First-principles data

Si(110), with one H on each top Si atom, reaction Si-H* + SnCl4 → Si-Cl* + SnHCl3, 1.25 nm² cell, gas at 10 Pa by transition-state theory on optB88-vdW//r²SCAN+rVV10 (remark: r2SCAN+rVV10 missed its lab check on sticking probabilities) → Arrhenius Ea of the reaction from the adsorbed state at 250 °C 1.23 eV, log10 of the forward rate constant from the adsorbed state (s⁻¹) at 250 °C 0.3, log10 kr (reverse reaction, kr in s⁻¹) at 250 °C -1.2, log10 of the reactive sticking probability at 250 °C -12.2
a-Si₃N₄ with 4.3 NH₂/nm² and 4.3 NH/nm², reaction [C4H10O3Si]H* + Ru(EtCp)2 → [C4H10O3Si]Ru(EtCp)* + EtCpH (Ru(EtCp)2 = bis(ethylcyclopentadienyl)ruthenium) at a full inhibitor layer of butyltrihydroxysilane (bound by Si(nBu)(OH)3 + NH2* → SiC4H11O3* + NH3; 3.4 per nm²), less one molecule per cell,, 1.16 nm² cell, gas at 10 Pa by transition-state theory on ωB97M-V//r²SCAN+rVV10 (remark: not checked against measurements; its edge-sharing tetrahedra may be unusually reactive; one patch of a glass that a learned potential made; the reference layer relaxed to a lower form; the slab has a lower form; with estimated vibrations) → Arrhenius Ea of the reaction from the adsorbed state at 250 °C 2.50 eV, log10 of the forward rate constant from the adsorbed state (s⁻¹) at 250 °C -11.1, log10 kr (reverse reaction, kr in s⁻¹) at 250 °C 4.2, activation energy from the local Arrhenius slope for gaseous product desorption at 250 °C 1.69 eV, log10 k_des (k_des in s⁻¹) for the gaseous product at 250 °C 2.1, log10 of the site-normalised forward rate (s⁻¹) at 250 °C, reverse step neglected -12.7
amorphous Al2O3 with 7.2 OH per nm², reaction W(CO)6 → W(CO)5* + CO at a full inhibitor layer of (dimethylamino)trimethylsilane (bound by SiMe3(NMe2) + H* → SiC3H9* + C2H7N; 2.7 per nm²), less one molecule per cell,, 1.11 nm² cell, gas at 10 Pa by transition-state theory on r²SCAN+rVV10 (remark: not checked against measurements; one patch of a glass that a learned potential made; the slab has a lower form; with estimated vibrations) → Arrhenius Ea of the reaction from the adsorbed state at 250 °C 1.44 eV, base-10 logarithm of the Arrhenius A factor for reaction from the adsorbed precursor state in s⁻¹ at 250 °C 11.2, log10 of the forward rate constant from the adsorbed state (s⁻¹) at 250 °C -2.7, log10 kr (reverse reaction, kr in s⁻¹) at 250 °C 2.8, log10 of the reactive sticking probability at 250 °C -13.6
OH-covered Cu₂O(100) (5.6 bridging OH per nm²), a model for native Cu oxide, reaction O-H* + TiCl4 → O-TiCl3* + HCl, 1.43 nm² cell, gas at 10 Pa by transition-state theory on optB88-vdW//r²SCAN+rVV10 (remark: r2SCAN+rVV10 missed its lab check on sticking probabilities; includes a rearrangement of the surface; with estimated vibrations) → Arrhenius Ea of the reaction from the adsorbed state at 250 °C 0.43 eV, log10 of the forward rate constant from the adsorbed state (s⁻¹) at 250 °C 8.1
amorphous HfO₂ with 6.7 OH/nm², reaction O-H* + MoCl5 → O-MoCl4* + HCl at a full inhibitor layer of ethanol (bound by EtOH + OH* → C2H5O* + H2O; 5.9 per nm²), less one molecule per cell,, 1.19 nm² cell, gas at 10 Pa by transition-state theory on rev-vdW-DF2//r²SCAN+rVV10 (remark: not checked against measurements; from a constrained structure, not a true saddle; its electronic state is in doubt; one patch of a glass that a learned potential made; with estimated vibrations) → Arrhenius Ea of the reaction from the adsorbed state at 400 °C 0.42 eV, log10 of the forward rate constant from the adsorbed state (s⁻¹) at 400 °C 7.5
bare TiN(100), reaction [C4H7O]* + Ru(EtCp)(dmpd) → dmpd* + [C4H7O]Ru(EtCp)* (Ru(EtCp)(dmpd) = (2,4-dimethylpentadienyl)(ethylcyclopentadienyl)ruthenium) at a full inhibitor layer of butanal (bound by butanal → C4H7O* + ½ H2; 5.6 per nm²), 1.78 nm² cell, gas at 10 Pa by transition-state theory on rev-vdW-DF2//r²SCAN+rVV10 (remark: not checked against measurements; from a constrained structure, not a true saddle; with estimated vibrations) → Arrhenius Ea of the reaction from the adsorbed state at 250 °C 6.42 eV, log10 of the forward rate constant from the adsorbed state (s⁻¹) at 250 °C -48.3, log10 of the reactive sticking probability at 250 °C -63.4
amorphous SiO₂ with 4.1 OH/nm², reaction Ru(tmm)(CO)3 → Ru(tmm)(CO)2* + CO (Ru(tmm)(CO)3 = tricarbonyl(trimethylenemethane)ruthenium) at a full inhibitor layer of 2,2,6,6-tetramethyl-3,5-heptanedione (enol) (bound by Hthd + OH* → C11H19O2* + H2O; 1.4 per nm²), 1.45 nm² cell, gas at 10 Pa by transition-state theory on r²SCAN+rVV10 (remark: not checked against measurements; an unconfirmed saddle; one patch of a glass that a learned potential made; the reference layer relaxed to a lower form; the slab has a lower form; with estimated vibrations) → Arrhenius Ea of the reaction from the adsorbed state at 250 °C 2.20 eV, base-10 logarithm of the Arrhenius A factor for reaction from the adsorbed precursor state in s⁻¹ at 250 °C 11.9, log10 of the forward rate constant from the adsorbed state (s⁻¹) at 250 °C -9.3, log10 kr (reverse reaction, kr in s⁻¹) at 250 °C 8.0, log10 of the reactive sticking probability at 250 °C -22.6
amorphous WO3 with 4.1 OH per nm² (a model of tungsten's native oxide), reaction O-H* + MoO2Cl2 → O-MoO2Cl* + HCl at a full inhibitor layer of (dimethylamino)trimethylsilane (bound by SiMe3(NMe2) + H* → SiC3H9* + C2H7N; 2.7 per nm²), 1.46 nm² cell, gas at 10 Pa by transition-state theory on HSE06-D3(BJ)//r²SCAN+rVV10 (remark: not checked against measurements; from a constrained structure, not a true saddle; one patch of a glass that a learned potential made; the products lie above the transition state; with estimated vibrations) → Arrhenius Ea of the reaction from the adsorbed state at 400 °C 1.36 eV, log10 of the forward rate constant from the adsorbed state (s⁻¹) at 400 °C 1.6, log10 of the reactive sticking probability at 400 °C -12.2
bare W(110) slab, reaction WCl5 → WCl4* + Cl* at a full inhibitor layer of aniline (bound by aniline → C6H6N* + ½ H2; 2.0 per nm²), 1.48 nm² cell, gas at 10 Pa by transition-state theory on optB88-vdW//r²SCAN+rVV10 (remark: not checked against measurements; from a constrained structure, not a true saddle; the inhibitors move aside, over an unknown barrier; with estimated vibrations) → Arrhenius Ea of the reaction from the adsorbed state at 400 °C 0.57 eV, log10 of the forward rate constant from the adsorbed state (s⁻¹) at 400 °C 9.0, log10 kr (reverse reaction, kr in s⁻¹) at 400 °C 6.5, log10 of the site-normalised forward rate (s⁻¹) at 400 °C, reverse step neglected 4.0
bare Co(0001) slab, reaction Ru(tmm)(CO)3 → C7H5O3Ru* + H* (by C-H scission; Ru(tmm)(CO)3 = tricarbonyl(trimethylenemethane)ruthenium) at a full inhibitor layer of 3-hexyne (bound by hexyne → C6H9* + ½ H2; 3.4 per nm²), less one molecule per cell,, 1.47 nm² cell, gas at 10 Pa by transition-state theory on rev-vdW-DF2//r²SCAN+rVV10 (remark: not checked against measurements; an unconfirmed saddle; the reference layer relaxed to a lower form; with estimated vibrations) → Arrhenius Ea of the reaction from the adsorbed state at 250 °C 0.93 eV, log10 of the forward rate constant from the adsorbed state (s⁻¹) at 250 °C 4.1, log10 kr (reverse reaction, kr in s⁻¹) at 250 °C 10.0, log10 of the reactive sticking probability at 250 °C -5.7
bare Ru(0001) slab, reaction RuO4 → RuO3* + O* at a full inhibitor layer of 3-hexyne (bound by hexyne → C6H9* + ½ H2; 3.2 per nm²), less one molecule per cell,, 1.57 nm² cell, gas at 10 Pa by transition-state theory on optB88-vdW//r²SCAN+rVV10 (remark: not checked against measurements; from a constrained structure, not a true saddle; with estimated vibrations) → Arrhenius Ea of the reaction from the adsorbed state at 250 °C 0.46 eV, log10 of the forward rate constant from the adsorbed state (s⁻¹) at 250 °C 8.8, log10 of the reactive sticking probability at 250 °C 0.0
bare Mo(110) slab, reaction MoO2Cl2 → MoO2Cl* + Cl* at a full inhibitor layer of bis(dimethylamino)dimethylsilane (bound by SiMe2(NMe2)2 → SiC6H17N2* + ½ H2; 2.0 per nm²), 1.54 nm² cell, gas at 10 Pa by transition-state theory on rev-vdW-DF2//r²SCAN+rVV10 (remark: not checked against measurements; from a constrained structure, not a true saddle; the adsorbed precursor is ionized, so this holds only at about one per cell; the inhibitors move aside, over an unknown barrier; the top may be a constrained point on the way into the layer; with estimated vibrations) → Arrhenius Ea of the reaction from the adsorbed state at 400 °C 0.25 eV, log10 of the forward rate constant from the adsorbed state (s⁻¹) at 400 °C 9.9
bare Cu(111) slab, reaction Ru(tmm)(CO)3 → Ru(tmm)(CO)2* + CO* (Ru(tmm)(CO)3 = tricarbonyl(trimethylenemethane)ruthenium) at a full inhibitor layer of 1,3-dimethylimidazol-2-ylidene (bound by IMe → C5H7N2* + ½ H2; 3.4 per nm²), 1.48 nm² cell, gas at 10 Pa by transition-state theory on rev-vdW-DF2//r²SCAN+rVV10 (remark: not checked against measurements; an unconfirmed saddle; with estimated vibrations) → Arrhenius Ea of the reaction from the adsorbed state at 250 °C 1.65 eV, log10 of the forward rate constant from the adsorbed state (s⁻¹) at 250 °C -2.8, log10 kr (reverse reaction, kr in s⁻¹) at 250 °C -0.6, log10 of the reactive sticking probability at 250 °C -18.0